First-principles data

## monoclinic Se3S2 (Cc)
r²SCAN+rVV10 shifted to the HSE06 gap results
refractive index at 589 nm (along b): 2.35
refractive index at 589 nm (at 26° from c): 2.72
refractive index at 589 nm (at 51° from a): 2.90

## triclinic Ba8Sr3CaW4O24 (P-1)
r²SCAN shifted to the HSE06 gap results
refractive index at 589 nm (at 43° from b): 2.08
refractive index at 589 nm (at 48° from a): 2.08
refractive index at 589 nm (at 29° from c): 2.09